First-principles data

We ran HSE06 on Bi2N2OSTh4 (space group C222) (remark: doubtful: it includes the strain energy of another functional's geometry) and found that its energy of mixing from Th2NBiO and Th2NBiS in the I-4m2 structure is -25.58 meV/atom.